| crystal | case | functional | remark | energy change from the stoichiometric interface (relative to O2 at 0 K, uncorrected) [eV per O added] |
|---|---|---|---|---|
| a shorted capacitor of polar (Pca21) Hf0.5Zr0.5O2 (111) between Pt(111) electrodes | 6 cation planes thick, ordered alloy, fcc Pt strained to fit the film, abrupt single-domain model, polarization counted from cubic fluorite, with 1 O added for each outermost cation at its top interface, polarized toward the top interface | LDA on r2SCAN+rVV10 geometries | not checked against measurements; an electrode reconstructed; an energy is sensitive to the k-mesh; an electrode reconstructed in the reference capacitor; includes any change in the interface's reconstruction | -1.20 |
| a shorted capacitor of polar (Pca21) Hf0.5Zr0.5O2 (001) between N-ended TiN(111) electrodes | 8 cation planes thick, ordered alloy, rock-salt TiN strained to fit the film, abrupt single-domain model, polarization counted from cubic fluorite, with 1 O added for each outermost cation at its top interface, polarized away from the top interface | RPBE on r2SCAN+rVV10 geometries | not checked against measurements; an electrode reconstructed; an electrode reconstructed in the reference capacitor; includes any change in the interface's reconstruction | -2.23 |
| MFM capacitor at V = 0 (film: Pca21 ZrO2 (001), both electrodes: Mo (110)) | 8 cation planes thick, bcc Mo strained to fit the film, abrupt single-domain model, polarization counted from cubic fluorite, with 1/2 O added for each outermost cation at its top interface, polarized away from the top interface | LDA on r2SCAN+rVV10 geometries | not checked against measurements; includes any change in the interface's reconstruction | -4.38 |